Calculated properties

With r²SCAN+rVV10, we obtain for Rb2CdBr3Cl (Immm) a hole mass (along b) of 0.92 m_e, a hole mass (along c) of 6.6 m_e and a hole mass (along a) of 34 m_e.
Calculations on Ti3WIr2 (Cmmm) with r²SCAN yield an interband ε2 (3 eV) of 17 and an interband ε2 (5 eV) of 14.
With r²SCAN, we obtain for YPd4As2 (P4_2/mnm) a bulk modulus of 144 GPa.
With r²SCAN, we obtain for Zr4CSb2N (P-3m1) a nearest neighbours (Zr–N) of 2.31 Å, a nearest neighbours (Zr–C) of 2.35 Å and a nearest neighbours (Zr–Sb) of 2.97 Å.